Computed values

## WFe2AuN in P4/mmm, on the lattice of CrFe2AuN
DFT-LDA results
net spin moment: 0.43 μB per atom

## ScNbMn$_{2}$ in #123
PBEsol+SOC results
net spin moment: 0.34 μB per atom